Relaxed structures from a DFT study of these cases:
- N on O's site near the interface of amorphous HfO2 on amorphous InGaZn4O7
- N on O's site with added H near the interface of amorphous HfO2 on amorphous InGaZn4O7

They can include metastable forms and reference structures, such as a clean host or a free molecule. Learned potentials proposed many of the starting structures, and made any amorphous part.

A periodic cell (Ga11HHf40In11NO156Zn44, charge +5, net moment 1 μB), relaxed in r2SCAN:
264
Lattice="11 0 0 0 11 0 0 0 26.5684" pbc="T T T"
O 4.386 8.615 0.077
O 2.88 6.54 0.607
O 10.877 7.194 0.612
In 1.523 2.572 0.756
O 9.653 9.611 0.834
O 6.755 9.038 0.905
Zn 0.129 10.88 0.976
Zn 7.248 7.154 1.081
Zn 2.747 8.464 1.241
O 6.088 5.602 1.303
Zn 5.797 1.817 1.401
O 1.321 4.518 1.391
O 5.075 0.004 1.534
In 7.929 10.622 1.542
O 1.751 10.008 1.578
O 10.815 1.67 1.927
Zn 4.326 6.075 1.884
Zn 10.032 8.095 2.134
Zn 3.242 0.085 2.179
O 7.707 1.531 2.257
O 2.554 1.898 2.445
Zn 5.513 9.243 2.445
O 5.294 3.251 2.577
O 8.79 4.185 2.609
Zn 6.825 4.343 2.617
Ga 9.24 2.425 2.651
O 4.189 7.93 2.717
O 8.348 7.295 2.773
Zn 1.454 5.246 3.098
O 3.381 5.55 3.607
O 6.963 10.043 3.619
Zn 0.88 1.88 3.657
In 3.632 3.277 3.704
O 0.063 6.351 3.888
O 10.127 9.155 3.901
In 8.914 5.711 4.065
O 3.838 10.686 4.087
O 1.611 3.581 4.344
Ga 3.588 7.282 4.338
Zn 5.648 0.231 4.449
O 9.812 1.9 4.406
Zn 8.06 8.656 4.361
O 6.916 4.859 4.572
O 2.072 8.375 4.566
Zn 9.988 10.967 4.625
Ga 0.293 7.963 4.757
O 1.072 0.32 5.114
O 4.902 2.196 5.103
Ga 2.54 10.082 5.167
Zn 6.368 3.334 5.496
Zn 0.698 4.768 5.585
O 8.026 7.189 5.64
Zn 6.255 6.266 5.726
O 4.806 7.504 5.669
O 9.732 4.93 5.881
Zn 9.376 2.998 6.019
O 8.881 10.565 6.163
O 10.907 7.981 6.543
O 5.818 10.89 6.503
Ga 0.974 1.297 6.693
Zn 4.335 1.368 6.705
O 1.965 5.779 6.677
O 7.619 2.409 6.83
O 0.212 2.915 6.776
Zn 4.989 9.031 6.842
O 3.062 9.68 6.9
Ga 7.554 0.485 6.96
O 5.499 4.983 7.216
In 9.269 6.58 7.266
Zn 10.007 9.557 7.414
O 2.608 1.25 7.543
Zn 3.598 5.25 7.481
Zn 1.364 7.302 7.782
O 0.16 0.122 7.95
Zn 0.924 4.163 8.081
O 5.085 1.989 8.433
O 7.814 5.359 8.545
O 10.906 5.814 8.498
O 9.1 8.284 8.519
O 5.899 8.451 8.507
Ga 2.308 10.451 8.485
In 6.508 3.494 8.588
O 7.495 0.029 8.793
Zn 5.579 0.158 8.881
O 2.637 4.074 8.936
In 5.912 6.369 9.024
O 3.711 6.741 9.059
O 1.492 8.805 9.075
Zn 3.246 2.258 9.306
O 10.84 2.828 9.463
H 8.256 5.449 9.46
O 3.971 10.398 9.467
Ga 0.083 0.923 9.638
Zn 4.163 8.492 9.707
In 7.685 8.976 9.821
O 1.824 0.628 10.048
O 5.283 4.605 10.098
Ga 10.648 5.598 10.283
Zn 7.948 0.947 10.521
O 7.262 2.724 10.516
N 10.948 3.613 10.567
In 3.158 5.369 10.573
O 9.836 0.366 10.824
O 8.929 5.545 10.841
O 6.799 7.276 10.793
In 0.442 8.586 10.869
O 3.922 1.99 11.161
O 0.92 6.539 11.157
O 9.409 8.46 11.332
Zn 5.481 3.178 11.483
O 7.234 10.401 11.483
In 3.457 10.891 11.55
O 10.293 3.19 11.623
Zn 8.35 3.885 11.607
O 4.525 8.939 11.632
Ga 5.567 7.487 12.147
O 1.822 9.563 12.146
O 2.229 4.423 12.193
O 4.047 6.431 12.234
Zn 8.54 6.887 12.237
Zn 10.334 1.36 12.43
Zn 2.479 2.531 12.351
Zn 8.802 9.848 12.555
Zn 3.015 8.088 12.88
O 1.071 1.442 13.139
Zn 0.836 5.493 13.141
Zn 6.185 10.758 13.196
O 5.269 3.934 13.267
O 4.324 0.268 13.449
O 8.272 3.985 13.492
O 6.735 6.991 13.488
Zn 3.618 4.958 13.565
O 9.804 6.365 13.709
Zn 1.07 10.507 13.685
O 6.545 1.663 13.768
O 9.213 0.918 13.908
O 1.584 7.157 13.893
O 10.307 9.634 13.861
Zn 6.629 5.029 13.994
O 7.36 9.549 14.223
O 3.067 2.749 14.257
Ga 8.122 2.308 14.383
Zn 10.81 7.865 14.424
O 0.238 4.09 14.532
O 3.986 8.449 14.638
Hf 4.904 2.309 14.755
Hf 1.194 2.405 15.097
Hf 9.513 5.019 15.245
Zn 3.807 10.363 15.192
O 1.871 0.05 15.334
O 3.172 5.534 15.314
Hf 8.97 10.3 15.367
Hf 6.862 7.817 15.476
O 7.502 5.686 15.636
Hf 2.612 7.437 15.748
O 8.675 3.244 15.873
O 8.706 8.241 16.026
O 5.228 3.806 16.12
O 4.847 0.844 16.157
O 0.735 8.048 16.216
O 7.839 0.716 16.312
O 10.911 1.781 16.447
O 2.119 3.204 16.738
O 6.093 9.294 16.788
O 10.289 10.023 16.798
O 5.659 6.803 16.853
O 9.907 5.928 16.956
O 3.07 9.155 17.041
Hf 3.472 4.66 17.102
Hf 1.327 10.333 17.195
Hf 9.027 2.045 17.54
Hf 6.645 4.915 17.464
Hf 6.085 0.249 17.589
O 3.136 6.633 17.639
Hf 10.227 7.887 17.594
Hf 4.695 8.182 17.99
O 2.13 0.78 18.19
O 7.554 3.306 18.314
O 10.291 3.559 18.319
Hf 1.005 2.391 18.409
O 4.943 4.604 18.546
O 10.399 0.943 18.635
O 7.75 6.11 18.735
O 7.747 0.695 18.823
O 0.575 9.139 18.778
O 8.811 8.745 18.898
O 4.985 10.082 18.851
O 2.344 4.092 19.074
O 5.288 1.71 19.169
O 0.12 6.568 19.161
Hf 9.487 5.131 19.293
O 5.572 7.563 19.74
Hf 9.36 10.64 19.71
Hf 4.22 3.412 20.09
Hf 1.628 5.63 20.316
Hf 7.645 7.758 20.26
Hf 7.225 2.17 20.443
Hf 4.437 0.139 20.454
O 0.732 2.168 20.482
O 8.633 3.747 20.61
O 2.656 7.463 20.637
Hf 1.224 8.945 20.629
O 2.486 10.47 20.598
O 10.861 4.743 20.892
O 8.976 1.229 20.956
O 8.909 6.479 21.009
O 3.411 1.827 21.087
O 5.892 3.621 21.102
O 10.887 10.443 21.094
O 3.389 4.878 21.322
O 8.326 9.597 21.283
O 6.21 0.588 21.361
Hf 10.133 2.794 21.595
Hf 4.652 7.471 21.643
Hf 1.641 0.922 21.829
O 4.719 9.548 21.76
O 10.965 7.948 22.07
O 6.679 8.063 22.124
O 1.328 5.861 22.444
O 5.69 5.983 22.571
Hf 10.055 5.962 22.605
O 7.574 2.523 22.718
Hf 6.558 10.094 22.685
O 1.508 3.07 22.819
O 1.595 9.65 22.929
Hf 9.884 9.931 22.885
O 10.843 1.134 22.988
Hf 6.447 4.171 23.05
Hf 2.752 4.481 23.249
O 10.167 3.955 23.287
O 3.56 7.465 23.356
O 8.179 5.517 23.504
Hf 1.507 7.657 23.52
O 4.547 3.506 23.626
O 8.251 10.897 23.585
O 2.567 0.9 23.658
O 8.86 8.248 23.74
Hf 7.058 7.162 24.071
O 5.661 0.615 24.199
Hf 0.35 2.506 24.536
O 6.029 8.952 24.471
Hf 7.662 1.546 24.631
O 10.89 6.738 24.566
O 10.759 9.731 24.747
Hf 4.057 1.862 24.825
O 2.38 5.772 24.812
Hf 1.834 10.455 24.895
O 7.12 3.611 25.04
Zn 9.029 4.181 25.026
O 9.446 2.093 25.177
O 5.569 6.106 25.185
O 2.312 3.027 25.348
O 2.091 8.463 25.318
Hf 3.9 7.175 25.411
Hf 9.789 8.171 25.664
O 3.598 0.054 25.808
O 10.886 4.164 25.787
O 8.114 7.104 25.904
O 0.848 0.945 25.979
Hf 5.498 10.211 26.047
O 7.158 0.463 26.31
Zn 5.82 4.425 26.285
O 4.97 2.659 26.398
Hf 1.007 5.738 26.381

A periodic cell (Ga11HHf40In11NO156Zn44, charge +6), relaxed in r2SCAN:
264
Lattice="11 0 0 0 11 0 0 0 26.5684" pbc="T T T"
O 4.426 8.626 0.098
O 2.92 6.546 0.611
O 10.917 7.199 0.605
In 1.521 2.558 0.803
O 9.683 9.608 0.813
O 6.795 9.033 0.903
Zn 0.158 10.868 0.969
Zn 7.284 7.146 1.065
Zn 2.778 8.464 1.249
O 6.112 5.592 1.288
Zn 5.823 1.82 1.443
O 1.347 4.521 1.415
O 5.109 0.006 1.543
In 7.961 10.613 1.549
O 1.787 10.012 1.567
Zn 4.351 6.056 1.889
O 10.833 1.648 1.969
Zn 10.029 8.095 2.113
Zn 3.271 0.082 2.191
O 7.735 1.513 2.283
Zn 5.538 9.217 2.423
O 2.573 1.893 2.486
O 5.335 3.237 2.646
O 8.813 4.168 2.632
Zn 6.853 4.353 2.596
Ga 9.262 2.409 2.693
O 4.21 7.913 2.721
O 8.368 7.282 2.776
Zn 1.46 5.22 3.125
O 3.387 5.535 3.618
O 6.953 10.02 3.621
Zn 0.905 1.855 3.691
In 3.637 3.276 3.729
O 10.14 9.136 3.894
O 0.076 6.288 3.963
In 8.908 5.702 4.08
O 3.812 10.645 4.104
Ga 3.592 7.279 4.331
O 1.614 3.556 4.419
Zn 8.061 8.663 4.398
Zn 5.622 0.169 4.457
O 9.821 1.887 4.461
O 6.922 4.822 4.585
O 2.062 8.348 4.583
Zn 9.982 10.945 4.641
Ga 0.282 7.939 4.762
O 1.056 0.312 5.136
O 4.885 2.139 5.102
Ga 2.514 10.06 5.19
Zn 6.424 3.202 5.338
Zn 0.662 4.776 5.599
O 7.987 7.161 5.64
Zn 6.222 6.205 5.738
O 4.781 7.459 5.691
O 9.703 4.907 5.913
Zn 9.367 2.984 6.073
O 8.767 10.442 6.08
O 10.861 7.951 6.544
O 5.767 10.855 6.533
Ga 0.925 1.308 6.705
Zn 4.299 1.353 6.708
O 7.585 2.359 6.801
O 1.873 5.754 6.793
Zn 4.965 8.988 6.848
Ga 7.524 0.438 6.935
O 3.031 9.62 6.922
O 0.159 2.914 6.955
O 5.434 5.024 7.276
In 9.214 6.554 7.264
Zn 9.911 9.503 7.377
O 2.565 1.202 7.539
Zn 3.55 5.285 7.522
O 10.966 0.133 7.848
Zn 1.31 7.35 7.814
Zn 0.901 4.256 8.14
O 5.022 1.968 8.448
In 6.431 3.482 8.54
O 7.765 5.321 8.529
O 9.053 8.241 8.545
O 5.865 8.45 8.532
Ga 2.331 10.427 8.496
O 10.812 5.823 8.573
O 7.483 0.012 8.775
Zn 5.557 0.127 8.852
O 2.582 4.059 9.018
In 5.881 6.365 9.048
O 3.671 6.76 9.108
O 1.385 8.863 9.083
Zn 3.172 2.227 9.31
H 8.206 5.405 9.433
O 3.948 10.403 9.509
Ga 10.979 0.745 9.56
O 10.712 2.742 9.719
Zn 4.175 8.496 9.767
In 7.644 8.966 9.842
O 1.73 0.613 9.991
O 5.264 4.595 10.134
Ga 10.514 5.872 10.34
Zn 7.867 0.921 10.522
O 7.227 2.712 10.474
In 3.166 5.372 10.614
O 9.776 0.286 10.819
O 6.736 7.28 10.823
O 8.823 5.562 10.863
In 0.411 8.702 10.937
N 10.594 2.956 10.976
O 3.842 1.98 11.179
O 0.867 6.661 11.211
O 10.872 4.085 11.352
O 9.364 8.47 11.376
Zn 5.409 3.143 11.496
O 7.138 10.389 11.464
Zn 8.087 3.97 11.595
In 3.452 10.897 11.6
O 4.496 8.96 11.684
O 2.22 4.469 12.237
Ga 5.522 7.501 12.194
O 1.808 9.625 12.193
O 3.993 6.468 12.276
Zn 8.468 6.922 12.305
Zn 10.291 1.379 12.387
Zn 2.45 2.572 12.398
Zn 8.76 9.932 12.541
Zn 2.967 8.116 12.957
O 0.994 1.5 13.131
Zn 0.838 5.568 13.196
Zn 6.12 10.754 13.217
O 5.192 3.949 13.266
O 8.248 3.947 13.441
O 4.264 0.266 13.52
O 6.704 6.963 13.509
Zn 3.595 5.023 13.627
O 9.02 0.848 13.671
O 6.452 1.704 13.68
O 9.791 6.359 13.694
Zn 1.058 10.56 13.737
O 10.297 9.692 13.905
Zn 6.58 4.978 14.031
O 1.502 7.237 13.985
O 7.316 9.551 14.222
O 2.989 2.732 14.305
Ga 8.052 2.251 14.36
O 0.22 4.088 14.517
Zn 10.71 7.9 14.477
Hf 4.838 2.274 14.749
O 3.959 8.425 14.677
Hf 1.135 2.416 15.13
Hf 9.508 5.02 15.229
O 3.082 5.593 15.347
Zn 3.749 10.332 15.345
Hf 8.907 10.319 15.333
O 1.874 0.062 15.373
Hf 6.856 7.801 15.479
O 7.495 5.614 15.637
O 8.798 3.186 15.772
Hf 2.543 7.533 15.849
O 8.748 8.174 15.899
O 7.758 0.816 16.143
O 10.741 1.314 16.091
O 5.153 3.813 16.089
O 4.83 0.855 16.177
O 0.676 8.332 16.266
O 1.946 3.28 16.779
O 6.148 9.303 16.774
O 9.952 5.929 16.937
O 5.68 6.8 16.863
O 9.88 10.038 17.043
Hf 3.42 4.667 17.085
O 3.134 9.156 17.076
Hf 0.931 10.629 17.167
Hf 9.085 1.974 17.432
Hf 6.633 4.889 17.466
Hf 6.109 0.256 17.561
Hf 10.185 7.893 17.599
O 3.121 6.624 17.679
Hf 4.716 8.204 17.988
O 2.104 0.886 18.103
O 7.558 3.211 18.171
O 10.348 3.498 18.175
O 10.573 0.939 18.531
O 4.932 4.585 18.523
Hf 1.083 2.476 18.625
O 7.857 0.623 18.684
O 7.783 6.013 18.725
O 0.412 9.288 18.821
O 8.75 8.636 18.881
O 5.059 10.081 18.861
O 5.367 1.697 19.143
O 2.382 4.118 19.139
O 0.172 6.603 19.133
Hf 9.561 5.105 19.235
Hf 9.47 10.534 19.59
O 5.602 7.531 19.749
Hf 4.294 3.461 20.114
Hf 7.28 2.113 20.295
Hf 1.663 5.697 20.315
Hf 7.663 7.713 20.291
Hf 4.476 0.152 20.435
O 8.662 3.704 20.453
O 2.509 10.543 20.55
O 0.702 2.211 20.593
O 2.69 7.528 20.62
Hf 1.27 9.009 20.603
O 9.021 1.174 20.797
O 10.896 4.736 20.854
O 3.43 1.868 21.026
O 8.95 6.428 20.994
O 5.994 3.563 21.088
O 10.932 10.489 21.105
O 8.426 9.552 21.211
O 6.259 0.612 21.346
O 3.526 5.011 21.282
Hf 4.697 7.452 21.629
Hf 10.007 2.771 21.651
O 4.731 9.561 21.744
Hf 1.675 0.951 21.859
O 0.016 7.979 22.041
O 6.7 8.103 22.139
O 1.382 5.895 22.412
O 5.805 5.966 22.553
Hf 10.125 5.977 22.588
O 7.862 2.576 22.673
Hf 6.537 10.133 22.707
Hf 9.897 9.903 22.834
O 1.711 3.14 22.903
O 1.693 9.673 22.895
O 10.893 1.198 22.997
Hf 6.571 4.147 23.005
Hf 2.905 4.594 23.215
O 10.281 3.988 23.282
O 3.603 7.386 23.339
O 8.253 5.508 23.51
Hf 1.555 7.697 23.499
O 8.283 10.892 23.54
O 4.647 3.522 23.621
O 2.602 0.93 23.676
O 8.906 8.223 23.709
Hf 7.099 7.158 24.054
O 5.723 0.627 24.176
Hf 0.467 2.545 24.538
O 6.045 8.948 24.48
Hf 7.762 1.532 24.642
O 10.959 6.749 24.551
O 10.822 9.7 24.689
Hf 4.102 1.905 24.847
O 2.437 5.758 24.831
Hf 1.884 10.473 24.896
O 7.176 3.583 24.993
Zn 9.102 4.176 24.999
O 9.529 2.107 25.17
O 5.612 6.117 25.181
O 2.17 8.48 25.29
Hf 3.945 7.188 25.422
O 2.388 2.984 25.471
Hf 9.839 8.167 25.641
O 3.659 0.067 25.792
O 10.949 4.163 25.796
O 8.157 7.112 25.891
O 0.875 0.93 25.982
Hf 5.542 10.217 26.051
Zn 5.882 4.427 26.24
O 7.233 0.443 26.294
O 5.069 2.653 26.41
Hf 1.058 5.737 26.39

A periodic cell (Ga11HHf40In11NO156Zn44, charge +6), relaxed in HSE06:
264
Lattice="11 0 0 0 11 0 0 0 26.5684" pbc="T T T"
O 4.429 8.62 0.08
O 2.914 6.552 0.59
O 10.917 7.198 0.581
In 1.525 2.553 0.804
O 9.693 9.61 0.796
O 6.802 9.029 0.889
Zn 7.289 7.132 1.044
Zn 0.176 10.871 0.968
Zn 2.781 8.479 1.219
O 6.104 5.587 1.282
Zn 5.824 1.81 1.434
O 1.341 4.519 1.383
O 5.094 -0.001 1.521
In 7.97 10.608 1.498
O 1.79 10.012 1.595
Zn 4.351 6.095 1.876
O 10.847 1.661 1.955
Zn 10.04 8.098 2.093
Zn 3.268 0.096 2.216
O 7.766 1.488 2.24
Zn 5.547 9.229 2.398
O 2.57 1.908 2.488
O 8.802 4.16 2.636
Zn 6.835 4.358 2.606
Ga 9.267 2.408 2.666
O 5.349 3.202 2.667
O 4.205 7.941 2.717
O 8.392 7.262 2.758
Zn 1.49 5.242 3.077
O 3.404 5.559 3.603
O 6.961 10.009 3.612
Zn 0.898 1.892 3.703
In 3.643 3.283 3.723
O 10.144 9.147 3.885
O 0.099 6.306 3.956
In 8.913 5.692 4.068
O 3.811 10.682 4.135
Ga 3.6 7.299 4.323
Zn 8.077 8.634 4.334
O 9.835 1.899 4.429
O 1.627 3.6 4.377
Zn 5.633 0.117 4.489
O 6.928 4.838 4.582
O 2.071 8.364 4.61
Zn 9.99 10.958 4.65
Ga 0.287 7.961 4.753
O 1.066 0.325 5.18
O 4.841 2.219 5.152
Ga 2.517 10.075 5.211
Zn 6.404 3.241 5.381
Zn 0.673 4.845 5.526
O 8.011 7.17 5.625
Zn 6.244 6.229 5.735
O 4.795 7.48 5.677
O 9.717 4.931 5.894
Zn 9.399 2.999 6.048
O 8.822 10.531 6.134
O 10.861 7.985 6.533
O 5.794 10.878 6.534
Zn 4.298 1.363 6.724
Ga 0.941 1.301 6.758
O 7.605 2.397 6.812
O 1.914 5.775 6.757
O 0.193 2.921 6.901
Zn 4.977 8.99 6.867
O 3.053 9.653 6.939
Ga 7.539 0.483 6.96
In 9.226 6.58 7.248
O 5.487 5.052 7.29
Zn 9.926 9.539 7.409
Zn 3.597 5.333 7.53
O 2.577 1.206 7.609
Zn 1.296 7.356 7.788
O 0.011 0.159 7.946
Zn 0.997 4.298 8.009
O 5.074 1.985 8.445
O 10.844 5.833 8.514
O 9.045 8.254 8.534
O 5.892 8.443 8.542
Ga 2.348 10.413 8.533
In 6.462 3.507 8.562
O 7.797 5.339 8.553
O 7.485 0.023 8.784
Zn 5.565 0.142 8.865
O 2.646 4.091 8.971
In 5.916 6.369 9.068
O 3.72 6.756 9.134
O 1.401 8.835 9.095
Zn 3.25 2.27 9.305
H 8.233 5.419 9.454
O 3.976 10.391 9.525
Ga 0.053 0.773 9.659
O 0.102 2.841 9.667
Zn 4.22 8.492 9.791
In 7.657 8.975 9.843
O 1.772 0.525 10.077
O 5.283 4.601 10.136
Ga 10.553 5.76 10.278
Zn 7.854 0.945 10.523
O 7.235 2.744 10.495
N 10.797 3.636 10.561
In 3.204 5.346 10.608
O 9.758 0.461 10.834
O 6.761 7.289 10.839
O 8.879 5.545 10.873
In 0.442 8.623 10.939
O 3.847 1.972 11.175
O 0.836 6.585 11.203
O 9.395 8.515 11.366
Zn 5.424 3.136 11.502
O 7.15 10.392 11.455
O 10.345 3.229 11.619
Zn 8.161 3.956 11.639
In 3.435 10.877 11.602
O 4.511 8.944 11.708
O 2.153 4.441 12.17
Ga 5.523 7.475 12.202
O 1.806 9.569 12.2
O 3.989 6.442 12.271
Zn 8.501 6.924 12.268
Zn 2.443 2.556 12.39
Zn 10.305 1.303 12.49
Zn 8.731 9.91 12.571
Zn 2.973 8.084 12.973
O 1.024 1.452 13.154
Zn 0.801 5.557 13.173
Zn 6.109 10.75 13.216
O 5.163 3.933 13.265
O 4.246 0.264 13.505
O 8.192 3.946 13.497
O 6.688 6.949 13.523
Zn 3.54 4.98 13.61
O 8.986 0.827 13.732
O 6.439 1.694 13.702
O 9.778 6.351 13.693
Zn 1.076 10.507 13.756
O 10.285 9.69 13.927
O 1.484 7.211 13.99
Zn 6.541 4.974 14.05
O 7.31 9.535 14.217
O 2.973 2.754 14.299
Ga 8.027 2.241 14.398
O 0.195 4.066 14.503
Zn 10.7 7.89 14.491
Hf 4.818 2.265 14.743
O 3.93 8.421 14.687
Hf 1.128 2.407 15.129
Hf 9.486 5.006 15.224
O 3.077 5.587 15.34
O 1.865 0.045 15.393
Zn 3.739 10.323 15.366
Hf 8.887 10.305 15.351
Hf 6.854 7.784 15.483
O 7.486 5.614 15.655
O 8.788 3.177 15.796
Hf 2.529 7.518 15.855
O 8.742 8.174 15.904
O 10.749 1.324 16.121
O 5.152 3.803 16.081
O 4.829 0.847 16.173
O 7.748 0.808 16.167
O 0.669 8.327 16.275
O 1.94 3.275 16.773
O 6.147 9.295 16.771
O 9.946 5.931 16.918
O 5.675 6.793 16.864
Hf 3.416 4.66 17.073
O 3.136 9.132 17.085
O 9.873 10.038 17.054
Hf 0.914 10.631 17.181
Hf 9.078 1.972 17.448
Hf 6.629 4.883 17.47
Hf 6.105 0.253 17.563
Hf 10.179 7.885 17.601
O 3.117 6.608 17.672
Hf 4.717 8.198 17.984
O 2.093 0.887 18.104
O 7.553 3.209 18.182
O 10.339 3.496 18.181
O 10.566 0.937 18.544
O 4.923 4.571 18.511
Hf 1.075 2.477 18.613
O 7.851 0.62 18.694
O 7.779 6.009 18.725
O 0.398 9.285 18.832
O 8.742 8.63 18.879
O 5.058 10.075 18.858
O 5.364 1.687 19.142
O 2.378 4.113 19.126
O 0.16 6.588 19.12
Hf 9.55 5.098 19.239
Hf 9.465 10.527 19.589
O 5.601 7.529 19.749
Hf 4.287 3.458 20.102
Hf 7.274 2.106 20.304
Hf 1.657 5.698 20.297
Hf 7.661 7.708 20.286
Hf 4.472 0.15 20.426
O 8.659 3.696 20.457
O 2.505 10.554 20.546
O 0.703 2.223 20.587
O 2.679 7.526 20.61
Hf 1.272 9.021 20.614
O 9.016 1.168 20.799
O 10.892 4.736 20.846
O 3.43 1.867 21.014
O 8.949 6.423 20.983
O 5.984 3.561 21.078
O 10.927 10.488 21.107
O 8.429 9.54 21.204
O 6.248 0.603 21.34
O 3.511 5.005 21.262
Hf 10.006 2.759 21.642
Hf 4.694 7.46 21.622
O 4.725 9.558 21.737
Hf 1.676 0.966 21.847
O 0.01 7.978 22.035
O 6.694 8.103 22.131
O 1.374 5.895 22.395
O 5.796 5.969 22.547
Hf 10.126 5.963 22.568
O 7.839 2.568 22.659
Hf 6.521 10.131 22.707
Hf 9.877 9.893 22.819
O 1.716 3.145 22.914
O 1.708 9.659 22.872
O 10.901 1.205 22.987
Hf 6.562 4.149 22.99
Hf 2.905 4.606 23.193
O 10.273 3.982 23.264
O 3.59 7.365 23.323
O 8.245 5.51 23.489
Hf 1.545 7.692 23.487
O 8.271 10.889 23.528
O 4.636 3.528 23.617
O 2.605 0.928 23.657
O 8.892 8.231 23.708
Hf 7.095 7.155 24.044
O 5.717 0.624 24.167
Hf 0.462 2.542 24.535
O 10.953 6.746 24.533
O 6.033 8.944 24.465
Hf 7.751 1.533 24.62
O 10.833 9.678 24.657
Hf 4.09 1.908 24.841
O 2.432 5.755 24.817
Hf 1.884 10.473 24.863
O 7.168 3.582 24.97
Zn 9.095 4.171 24.977
O 9.518 2.11 25.15
O 5.607 6.123 25.174
O 2.175 8.483 25.269
Hf 3.936 7.188 25.404
O 2.38 2.965 25.487
Hf 9.839 8.163 25.621
O 3.655 0.061 25.764
O 10.943 4.165 25.773
O 8.164 7.102 25.874
O 0.874 0.918 25.963
Hf 5.534 10.217 26.038
Zn 5.876 4.426 26.223
O 7.226 0.433 26.266
O 5.071 2.647 26.396
Hf 1.052 5.731 26.366
